Calculated properties

At the r2SCAN level, LiAu6In (P-6m2) shows a volume of 17.5 Å³ per atom.
At the r2SCAN level, Ba$_3$O$_2$S (P$\bar{3}$m1) shows an energy above hull of 76 meV/atom, a cohesive energy of 5.03 eV/atom and a density of 5.33 g/cm³.
According to r2SCAN, CaRu$_2$Zn$_3$ (P6/mmm) has an absorption of a small sphere in water (400 to 700 nm) of 19 μm²/μm³ and an absorption of a small sphere in water (700 to 1350 nm) of 5.6 μm²/μm³.
At the r2SCAN level, Ta$_3$W$_{13}$ (Amm2) shows a states at Fermi level with spin-orbit coupling of 0.32 per eV per atom and a cohesive energy with spin-orbit coupling of 7.66 eV/atom.
At the r2SCAN level, TiMnGe (P-62m) shows a permittivity at 633 nm (ε1) of -0.15 and a permittivity at 633 nm (ε2) of 27.
At the r2SCAN level, RhPd$_4$In$_5$ (P4/mmm) shows a net moment of 0.02 μB per atom.
At the r2SCAN+rVV10 level, K$_3$TlAs$_2$ (Ibam) shows a field gradient Vzz (Tl) of 1.65 ×10²¹ V/m², a field gradient's asymmetry (Tl) of 0.88, a field gradient Vzz (As) of -21.2 ×10²¹ V/m², a field gradient's asymmetry (As) of 0.11, a quadrupole coupling size (As) of 160 MHz and a highest NQR line (As) of 80.0 MHz.
At the r2SCAN level, Er$_2$Zn$_{17}$ (R$\bar{3}$m) shows a bulk modulus of 97 GPa.
According to r2SCAN+rVV10, C13H10BrNO2 (P-1) has an elastic constant (C11) of 17.4 GPa, an elastic constant (C12) of 7.7 GPa, an elastic constant (C13) of 9.9 GPa, an elastic constant (C22) of 30.2 GPa, an elastic constant (C23) of 8.8 GPa and an elastic constant (C33) of 15.2 GPa.
According to r2SCAN+rVV10 shifted to the HSE06 gap, Mg$_2$ZnCl$_6$ (P$\bar{3}$1m) has a refractive index at 589 nm (across c) of 1.79 and a refractive index at 589 nm (along c) of 1.76.
According to r2SCAN+rVV10, K2TcBr6 (Fm-3m) has a mean electron mass of 1.60 electron masses.
According to r2SCAN+rVV10, Ba$_5$Bi$_2$O$_2$ (C2/m) has a gap slope with pressure of -3.3 meV/GPa, a calculated gap slope with log volume of 0.10 eV, a calculated least direct gap slope with log volume of -0.63 eV and a hydrostatic bulk modulus of 29.5 GPa.